First-principles data

An In atom (neighbours O at 2.06, 2.11, 2.16, 2.19 and 2.23 Å; nearest metal In at 3.22 Å; 4.35 Å from the defect) at an O vacancy (charge +1; the missing O was bonded to 3 In and 1 Ga; nearest metals In at 2.1 Å, In at 2.3 Å, Ga at 2.7 Å, In at 2.8 Å and In at 3.6 Å) in non-crystalline InGaZnO<sub>4</sub> formed by cooling at 270 kelvin per picosecond was studied in LAK on r2SCAN geometries (remark: a learned potential made the glass; it may ionize in a larger cell; this form is never the stable one in HSE06), where its integrated s spin density within the atom's PAW sphere equals 0.005 electrons, its n<sub>p</sub>↑ − n<sub>p</sub>↓ within the atomic PAW sphere equals 0.001 electrons and its d spin density integrated over the atom's PAW sphere equals 0.001 electrons.